Calculated properties

Mg₄Zr₅ (No. 139) by EAM (force field) → elastic stiffness c44 54.63 GPa, Hill-averaged Poisson ratio 0.353, longitudinal acoustic velocity (polycrystalline average) 5.615 km s⁻¹, transverse wave speed c_T in a polycrystalline solid 2.675 km s⁻¹, Debye temperature Θ_D from the average sound velocity 320.6 K
AlGe₂Sb (No. 122) by PET-OMat-S (machine-learned potential) → elastic stiffness c44 39.03 GPa, Γ-point frequency of the computational cell's topmost phonon branch 349.4 1/cm, Hill-averaged Poisson ratio 0.237, Vickers hardness predicted by an empirical model 4.775 GPa, longitudinal acoustic velocity (polycrystalline average) 4.528 km s⁻¹, transverse wave speed c_T in a polycrystalline solid 2.658 km s⁻¹
HfTiB₄ (No. 119) by SevenNet-0+D3(BJ) (machine-learned potential) → elastic stiffness c44 127.4 GPa, Hill-averaged Poisson ratio 0.282, longitudinal acoustic velocity (polycrystalline average) 7.383 km s⁻¹, transverse wave speed c_T in a polycrystalline solid 4.068 km s⁻¹, Debye temperature Θ_D from the average sound velocity 650.1 K
Mg₃Ge₂ (No. 96) by MACE-MPA-0 (machine-learned potential) (remark: doubtful: it relaxed to a cell whose proportions differ from the given one's by over 8%) → elastic stiffness c44 18.75 GPa, Hill-averaged Poisson ratio 0.409
CuZnAs (No. 164) by PET-MAD-S 1.6 (machine-learned potential) → elastic stiffness c44 11.52 GPa, Hill-averaged Poisson ratio 0.384, longitudinal acoustic velocity (polycrystalline average) 4.178 km s⁻¹, transverse wave speed c_T in a polycrystalline solid 1.816 km s⁻¹, Debye temperature Θ_D from the average sound velocity 237.6 K
Zr₃Pt₂NiAl₃ (No. 189) by MACE-MPA-0 (machine-learned potential) → elastic stiffness c44 79.39 GPa, Hill-averaged Poisson ratio 0.351, longitudinal acoustic velocity (polycrystalline average) 4.864 km s⁻¹, transverse wave speed c_T in a polycrystalline solid 2.332 km s⁻¹, Debye temperature Θ_D from the average sound velocity 301.9 K
Sc₂SnN (No. 166) by SevenNet-l3i5 (machine-learned potential) → elastic stiffness c44 54.82 GPa, Hill-averaged Poisson ratio 0.295, longitudinal acoustic velocity (polycrystalline average) 5.739 km s⁻¹, transverse wave speed c_T in a polycrystalline solid 3.093 km s⁻¹, Debye temperature Θ_D from the average sound velocity 397.0 K
HfPd₂Au (No. 123) by MACE-MPA-0 (machine-learned potential) → elastic stiffness c44 65.18 GPa, Hill-averaged Poisson ratio 0.351
KLiTe (No. 129) by HSE → elastic stiffness c44 11.00 GPa, Hill-averaged Poisson ratio 0.245, longitudinal acoustic velocity (polycrystalline average) 3.422 km s⁻¹, transverse wave speed c_T in a polycrystalline solid 1.988 km s⁻¹, Debye temperature Θ_D from the average sound velocity 211.4 K
Cu₄Si (No. 87) by PET-OMAD-S (machine-learned potential) → elastic stiffness c44 68.45 GPa, Hill-averaged Poisson ratio 0.361, longitudinal acoustic velocity (polycrystalline average) 5.043 km s⁻¹, transverse wave speed c_T in a polycrystalline solid 2.349 km s⁻¹, Debye temperature Θ_D from the average sound velocity 349.2 K
KTlTe₂ (No. 140) by vdW-DF-cx → elastic stiffness c44 13.57 GPa, Hill-averaged Poisson ratio 0.235, longitudinal acoustic velocity (polycrystalline average) 2.563 km s⁻¹, transverse wave speed c_T in a polycrystalline solid 1.509 km s⁻¹, Debye temperature Θ_D from the average sound velocity 153.4 K
Cs₄BeP₂ (No. 166) by HSE → elastic stiffness c44 4.92 GPa, Hill-averaged Poisson ratio 0.301, longitudinal acoustic velocity (polycrystalline average) 2.595 km s⁻¹, transverse wave speed c_T in a polycrystalline solid 1.383 km s⁻¹, Debye temperature Θ_D from the average sound velocity 133.5 K
Co₄Pt₄Ni (No. 139) by EAM (force field) → elastic stiffness c44 88.70 GPa, Hill-averaged Poisson ratio 0.376, longitudinal acoustic velocity (polycrystalline average) 4.374 km s⁻¹, transverse wave speed c_T in a polycrystalline solid 1.952 km s⁻¹, Debye temperature Θ_D from the average sound velocity 281.8 K
Ti5RuFe4 (P4/mmm) by MACE-MPA-0 (machine-learned potential) → elastic stiffness c44 85.22 GPa, Hill-averaged Poisson ratio 0.265, longitudinal acoustic velocity (polycrystalline average) 6.749 km s⁻¹, transverse wave speed c_T in a polycrystalline solid 3.816 km s⁻¹, Debye temperature Θ_D from the average sound velocity 533.6 K
YInSnBr₆ (No. 149) by PET-OMAD-S (machine-learned potential) → elastic stiffness c44 5.59 GPa, Hill-averaged Poisson ratio 0.372, longitudinal acoustic velocity (polycrystalline average) 2.229 km s⁻¹, transverse wave speed c_T in a polycrystalline solid 1.006 km s⁻¹, Debye temperature Θ_D from the average sound velocity 102.2 K
Mg₄FeRh₅ (No. 123) by MACE-MPA-0 (machine-learned potential) → elastic stiffness c44 75.24 GPa, Hill-averaged Poisson ratio 0.282, longitudinal acoustic velocity (polycrystalline average) 5.314 km s⁻¹, transverse wave speed c_T in a polycrystalline solid 2.928 km s⁻¹, Debye temperature Θ_D from the average sound velocity 393.8 K